Crystal  Theory  Remark  Result
isolated Ag adatom on Rh(111) under 3% biaxial tensile strain  transition-state theory on RPBE with PBEsol's prefactor  not checked against measurements; the program warned about an electronic state; only a scale, as the barrier is under 3 kT  Γ_hop per path in the easiest direction at 25 °C 7.2e+10 s⁻¹; Γ_hop per path in the easiest direction at 100 °C 1.3e+11 s⁻¹; Γ_hop per path in the easiest direction at 250 °C 2.5e+11 s⁻¹; Γ_hop per path in the easiest direction at 400 °C 3.7e+11 s⁻¹
single N adatom on the Ir(100) surface  transition-state theory on RPBE with r2SCAN+rVV10's prefactor  the same calculation in r2SCAN+rVV10 missed its lab check on barriers; only a scale, as the barrier is under 3 kT  Γ_hop per path in the easiest direction at 400 °C 1.4e+11 s⁻¹
a single Y adatom on Al(111)  transition-state theory on r2SCAN+rVV10  this method missed its lab check on barriers  Γ_hop per path in the easiest direction at 25 °C 4.9e+09 s⁻¹; Γ_hop per path in the easiest direction at 100 °C 1.6e+10 s⁻¹; Γ_hop per path in the easiest direction at 250 °C 6e+10 s⁻¹
a single Ir adatom on Au(111)  transition-state theory on PBEsol with r2SCAN+rVV10's prefactor  the same calculation in r2SCAN+rVV10 missed its lab check on barriers; functionals disagree on its spin; only a scale, as the barrier is under 3 kT  Γ_hop per path in the easiest direction at 400 °C 1.4e+11 s⁻¹